Simulation summary

Formula & Case & Theory & Remark & Result \\
\hline
HF attack on an In(OH)F(H$_2$O)-OIn(OH)$_2$(H$_2$O) cluster representing In$_2$O$_3$ with In–O bond rupture in aqueous medium & 1 M etchant, 3 more waters treated explicitly, bond from the metal to the incoming group forms first & r2SCAN-D4/SMD//B3LYP-D4 & this method missed its lab check; the change with temperature is unreliable; the metal has fewer neighbors than in many solids, so may react far more easily than its film; the metal may hold too few waters; ωB97M-V's barriers on metals are below measured ones; forms with a further bridge, which can be much lower, were left out & lg(k/s⁻¹) per bond from Eyring theory at 80 °C and c(etchant) = 1 mol/L 6.7 \\
HF attack on a SiH$_2$(OH)-GeH$_3$ cluster representing SiGe with Si–Ge bond rupture in aqueous medium & explicit solvation by 3 further H2O, 1 mol dm⁻³ etchant, by an associative mechanism & DLPNO-CCSD(T)/CBS//B3LYP-D4 plus ωB97M-V/SMD solvation & this method missed its lab check; the change with temperature is unreliable; ωB97M-V's barriers for Ge and SiGe are far above those from measured etch rates & lg(k/s⁻¹) per bond from Eyring theory at 80 °C and c(etchant) = 1 mol/L 1.1 \\
aqueous acid attack by H$_3$O⁺ on cluster-modeled SiO$_2$ (Si(OSiH$_3$)F$_2$-OSiH$_3$) with hydrolytic Si-O bond rupture & explicit solvation by 3 further H2O, 1 mol dm⁻³ etchant, by an associative mechanism & r2SCAN-D4/SMD//B3LYP-D4 & this method missed its lab check; the change with temperature is unreliable; probably too high, as the hydronium must stay beside the bond & lg(k/s⁻¹) per bond from Eyring theory at 80 °C and c(etchant) = 1 mol/L -0.1; lg(k/s⁻¹) per bond from Eyring theory at 160 °C and c(etchant) = 1 mol/L 0.2 \\
Si-O scission by OH⁻(aq) in Si(OH)$_3$-OZr(OH)$_3$ (Zr silicate cluster) & explicit solvation by 3 further H2O, 1 mol dm⁻³ etchant, by an associative mechanism & PBE0-D3(BJ)/SMD//B3LYP-D4 & this method missed its lab check; the change with temperature is unreliable; the metal has fewer neighbors than in many solids, so may react far more easily than its film; the metal may hold too few waters; forms with a further bridge, which can be much lower, were left out & lg(k/s⁻¹) per bond from Eyring theory at 80 °C and c(etchant) = 1 mol/L 0.6 \\